Calculated properties

r2SCAN predicts that ordered NaBr0.75Cl0.25 (Pm-3m) (remark: doubtful: the differences between the cells may be largely numerical noise or rounding) has a ΔH_mix relative to NaCl (Fm-3m) and NaBr (Fm-3m) of 10.25 meV/atom.